Within GGA-PBE, GaAlP₂ in No. 156 is found to have a lattice constant a of 3.884 Å, a lattice constant c of 6.388 Å, a density of 3.157 g/cm³, a mean distance to the nearest neighbour of 2.381 Å and a shortest distance between two atoms of 2.378 Å.
Within GGA-PBE, Br substituting for S in wurtzite ZnS in P63mc (under -0.5% of biaxial strain in the (0001) plane, 12.5% Br) is found to have a lattice constant a of 3.827 Å, a lattice constant c of 6.523 Å, a mean distance from the doped site to its 4 nearest neighbours of 2.800 Å and a change in volume per atom of 3.112 %.
Within PBE+D3(BJ), a Bi-for-Te substitution in NbMoSe₂Te₂ in No. 187 (1 of 8 replaced) is found to have a lattice constant a of 3.367 Å, a lattice constant c of 13.62 Å, a mean distance from the doped site to its 3 nearest neighbours of 3.012 Å and a change in volume per atom of 0.092 %.
A Sb-for-Hg substitution in HgZnSe₂ in No. 160 (1 of 7 replaced) was studied in GGA-PBE, where its lattice constant a equals 4.211 Å, its lattice constant c equals 21.57 Å, its mean distance from the doped site to its 4 nearest neighbours equals 2.795 Å and its change in volume per atom equals 1.942 %.
Al substituting for Hg in HgZn2SeTe2 in Cm (under +4.5% of biaxial strain in the (10-10) plane (on the ordered crystal's own axes), 1 in 4) was studied in GGA-PBEsol, where its lattice constant a equals 7.140 Å, its lattice constant b equals 4.501 Å, its lattice constant c equals 10.98 Å, its mean distance from the doped site to its 4 nearest neighbours equals 2.555 Å and its change in volume per atom equals -0.601 %.
Within PBE+D3(BJ), a Ta-for-Mo substitution (site 1 of 3) in WMo₃S₄Se₄ in No. 156 (1 of 9 replaced) is found to have a lattice constant a of 3.224 Å, a lattice constant c of 24.80 Å, a mean distance from the doped site to its 6 nearest neighbours of 2.554 Å and a change in volume per atom of 0.462 %.
A Ni-for-Pt substitution in PtCuAl₂ in No. 99 (1 of 8 replaced) was studied in r²SCAN, where its lattice constant a equals 2.796 Å, its lattice constant c equals 7.216 Å, its mean distance from the doped site to its 12 nearest neighbours equals 2.650 Å and its change in volume per atom equals -1.132 %.
Within GGA-PBEsol, rutile NiF₂ (at a (001) biaxial strain of -0.8%) is found to have a lattice constant a of 4.597 Å and a lattice constant c of 3.062 Å. Measurements on unstrained NiF2 (rutile, P42/mnm) find a = 4.65, c = 3.083 Å.
Within GGA-PBEsol, a Zr-for-Ta substitution (site 1 of 2) in Ta₃Mo₂C₅ in No. 12 (1 of 9 replaced) is found to have a lattice constant a of 10.37 Å, a lattice constant b of 3.121 Å, a lattice constant c of 7.703 Å, a mean distance from the doped site to its 6 nearest neighbours of 2.257 Å and a change in volume per atom of 0.936 %.
A Pb-for-Al substitution in MgZnAl₄O₈ in No. 119 (1 of 8 replaced) was studied in GGA-PBE, where its lattice constant a equals 5.918 Å, its lattice constant c equals 8.327 Å, its mean distance from the doped site to its 6 nearest neighbours equals 2.275 Å and its change in volume per atom equals 6.833 %.
Within GGA-PBE, a thin film exposing the (010) face of Zr₃RuW₂Si₃ (~12 Å slab cut parallel to the {10-10} planes of the hexagonal parent structure) is found to have a lattice constant a of 3.478 Å, a lattice constant b of 7.008 Å, a mean distance to the nearest neighbour of 2.595 Å and a height between the outermost atoms of 10.71 Å.
A B-for-N substitution in Sr₂N in No. 166 (8.33% B-doped) was studied in GGA-PBEsol, where its lattice constant a equals 3.836 Å, its lattice constant c equals 20.68 Å, its mean distance from the doped site to its 6 nearest neighbours equals 2.752 Å and its change in volume per atom equals 1.925 %.
Within GGA-PBEsol, an In-for-Li substitution in LiFeAs in No. 129 (1 of 8 replaced) is found to have a lattice constant a of 3.802 Å, a lattice constant c of 5.979 Å, a mean distance from the doped site to its 9 nearest neighbours of 2.774 Å and a change in volume per atom of 2.408 %.
Within r²SCAN, a Zr-for-Y substitution in C15 YIr₂ (25% Zr-doped) is found to have a lattice constant a of 7.509 Å, a mean distance from the doped site to its 16 nearest neighbours of 3.127 Å and a change in volume per atom of -1.535 %.
Ag2CuAl in P3m1 was studied in GGA-PBEsol, where its lattice constant a equals 2.830 Å, its lattice constant c equals 8.670 Å, its density equals 8.457 g/cm³, its mean distance to the nearest neighbour equals 2.620 Å and its shortest distance between two atoms equals 2.519 Å.
InGaSeTe in R3m was studied in PBE+D3(BJ), where its lattice constant a equals 4.042 Å, its lattice constant c equals 24.76 Å, its density equals 5.561 g/cm³, its mean distance to the nearest neighbour equals 2.635 Å and its mean spacing of the layers equals 8.252 Å.
Within GGA-PBEsol, In substituting for Si (site 2 of 2) in PtNiSi2 in Pmn21 (6.25% In) is found to have a lattice constant a of 3.494 Å, a lattice constant b of 5.389 Å, a lattice constant c of 5.827 Å, a mean distance from the doped site to its 8 nearest neighbours of 2.664 Å and a change in volume per atom of 1.986 %.
Within GGA-PBEsol, Pb substituting for In in InAl2P2As in P3m1 (1 in 4) is found to have a lattice constant a of 4.021 Å, a lattice constant c of 9.952 Å, a mean distance from the doped site to its 4 nearest neighbours of 2.668 Å and a change in volume per atom of 1.655 %.
An As-for-Se substitution (next to 3 W) in WMo₃S₆Se₂ in No. 156 (1 of 6 replaced) was studied in PBE+D3(BJ), where its lattice constant a equals 3.184 Å, its lattice constant c equals 24.30 Å, its mean distance from the doped site to its 3 nearest neighbours equals 2.542 Å and its change in volume per atom equals -0.505 %.
Within GGA-PBEsol, zincblende BSb is found to have a lattice constant a of 5.234 Å.
Zr substituting for Nb in CuNbO3 in R-3c (1 in 8) was studied in GGA-PBEsol, where its lattice constant a equals 5.172 Å, its lattice constant c equals 14.26 Å, its mean distance from the doped site to its 6 nearest neighbours equals 2.094 Å and its change in volume per atom equals 0.971 %.
Hf₂ZrTiO₈ in No. 12 was studied in GGA-PBE, where its lattice constant a equals 9.600 Å, its lattice constant b equals 6.356 Å and its lattice constant c equals 4.825 Å.
Zr4CN3 in R-3m was studied in GGA-PBEsol, where its lattice constant a equals 3.241 Å and its lattice constant c equals 31.75 Å.
Within GGA-PBEsol, an As-for-Ge substitution (site 1 of 9) in Ge₃Si in No. 1 (1 of 27 replaced) is found to have a lattice constant a of 3.979 Å, a lattice constant b of 7.984 Å, a lattice constant c of 8.879 Å, a mean distance from the doped site to its 4 nearest neighbours of 2.487 Å and a change in volume per atom of 0.659 %.